Simulation summary

We ran r2SCAN+SOC on AlHf4N4 in #87 and found that its N(E) within ~0.2 eV of EF is 0.419 states/eV per atom.

When WRu2Ni in #139 is calculated with r2SCAN+SOC, the N(E) within ~0.2 eV of EF is 1.028 states/eV per atom.

We ran DFT-r2SCAN on Mo6GeSi2 in #189 and found that its N(E) within ~0.2 eV of EF is 0.523 states/eV per atom.

When In3NAsSb in #156 is calculated with DFT-r2SCAN, the N(E) within ~0.2 eV of EF is 0.157 states/eV per atom, the direction-averaged ωp is 1.969 eV, the ab-plane unscreened plasma frequency is 2.295 eV, the direction-averaged ρλ is 74.83 10⁻¹⁶ Ω m² and the bulk resistivity × MFP, basal plane is 56.25 10⁻¹⁶ Ω m².

When Nb5In in #123 (biaxially strained by +2.4% in the (001) plane) is calculated with DFT-r2SCAN, the N(E) within ~0.2 eV of EF is 0.733 states/eV per atom, the E_strain is 16.74 meV atom⁻¹ and the average in-plane stress (tensile positive) is 5.931 GPa.

We ran WC on Zr3Cd3Cu2 in #189 and found that its N(E) within ~0.2 eV of EF is 0.867 states/eV per atom.

We ran AM05 on Fe2Co in #139 and found that its N(E) within ~0.2 eV of EF is 0.574 states/eV per atom, its ⟨vF⟩ is 4.354 10⁵ m/s, its spin polarization near EF is -49.41 % and its largest atomic spin magnetic moment is 2.565 μB.

We ran HISS on VNi6Bi in #123 (biaxially strained by -1% in the (001) plane) and found that its N(E) within ~0.2 eV of EF is 0.456 states/eV per atom, its E_strain is 1.824 meV atom⁻¹ and its average in-plane stress (tensile positive) is -2.559 GPa.